Computed values

crystal, space group, case, functional, remark, result
NiCuIn, Imma, -, SevenNet-0 (machine-learned potential), -, ΔHf 0.02 eV per atom
PbGe3Si, Imm2, uniaxial strain ε = -3% along [010], DFT-PBEsol, -, calculated VBM–CBM gap 0.00 eV
NaCdSb, P63/mmc, -, DFT-PBEsol, -, lowest Γ-point phonon frequency excluding acoustic modes (imaginary reported as negative) -65.75 cm^-1
Si5C2Ge3, R3m, -, r2SCAN+SOC, -, electronic DOS in a window of about ±0.2 eV centered on the Fermi energy 0.110 states/eV per atom
Ni8Sn, I4/mmm, -, DFT-HSE06, doubtful: it relaxed to a cell whose proportions differ from the given one's by over 8%, electronic DOS in a window of about ±0.2 eV centered on the Fermi energy 0.330 states/eV per atom; spin polarisation near the Fermi level -21.85 %; largest local magnetic moment (spin contribution) 0.822 μB
chalcopyrite AgGaS2, I-42d, +1.5% biaxial strain in the (110) plane, DFT-r2SCAN, -, lowest Γ-point phonon frequency excluding acoustic modes (imaginary reported as negative) 35.39 cm^-1
CaCd2Zn2Te5, R3m, -, vdW-DF-cx, -, calculated VBM–CBM gap 0.81 eV
thallium hafnium bromide, C2/m, -, MVS, -, hole effective mass (harmonic mean over directions) 1.701 m_0
AuPdSn, P4/nmm, -, DFT-PBEsol, -, resistivity ρ at 300 K 12.5 uOhm cm
Ca2GaSbO6, C2/m, -, DFT-HSE06, -, calculated Eg (direct) 4.200 eV
CsRbAu2I2F4, Cm, -, DFT-PBEsol, without LO-TO splitting, top zone-centre optical mode 572 cm^-1
Ir2PdGa3, P4/mmm, -, DFT-HSE06, -, ΔHf -0.64 eV per atom
In4AlAs4Sb, R3m, -, HISS, -, atomic volume 28.1 A^3/atom
Ni7Ag, Fm-3m, -, EAM (force field), -, atomic volume 11.8 A^3/atom
BaMoAsO6, P312, -, DFT-HSE06, -, magnetic moment 0.11 μ_B/atom
TaTi2Mo5, I4/mmm, -, rMS-RPBEl, -, atomic volume 15.9 A^3/atom